DFT-LDA gives the (100) MnP-type platinum monogermanide surface in Pnma (5.7 Å film) (remark: doubtful) an electronic DOS in a window of about ±0.2 eV centered on the Fermi energy of 0.570 states/eV per atom.
DFT (PBEsol) predicts that the (110) VTiGe2Si2 surface in F222 (4.1 Å film) has a workfunction of 4.33 eV.